Computed values

According to HSE12s, the neutral Cu vacancy (V_Cu) (site 3 of 6) in Cu11Ga3 (Pm, #6) (28 atoms/cell) has a N(E) within ~0.4 eV of E_F of 0.242 states/eV per atom.
According to r²SCAN-L, hcp palladium (P63/mmc, #194) has a N(E) within ~0.4 eV of E_F of 1.889 states/eV per atom.
According to GGA-PBEsol, Bi incorporated on the Se sublattice (Bi_Se) (site 2 of 3) in a sheet of NiTa2Se6 (site fraction 1/18) has a N(E) within ~0.4 eV of E_F of 0.309 states/eV per atom.
According to HSE03, the neutral Te vacancy (V_Te) (site 1 of 3) in Sc5SiTe5 (P-1, #2) (33 atoms/cell) has a N(E) within ~0.4 eV of E_F of 0.398 states/eV per atom.
According to GGA-PBEsol, a neutral Zr-on-Ru antisite (Zr_Ru) (next to 4 Hf and 4 Zr) in ordered Hf0.75Zr0.25Ru (Pmmm, #47) (32 atoms/cell) has a N(E) within ~0.4 eV of E_F of 0.437 states/eV per atom.
According to HSE03, Pd substituting for Cu in AgCuIn4 (Fmmm) (1 in 4) has a N(E) within ~0.4 eV of E_F of 0.344 states/eV per atom.
According to r²SCAN+SOC, Zr incorporated on the In sublattice (Zr_In) in TiAl3-type Pd3In (site fraction 1/8) has a N(E) within ~0.4 eV of E_F of 0.426 states/eV per atom.
According to GGA-PBEsol, the neutral Pt vacancy (V_Pt) in Rh2Pt (Pnma, #62) (24 atoms/cell) has a N(E) within ~0.4 eV of E_F of 1.527 states/eV per atom.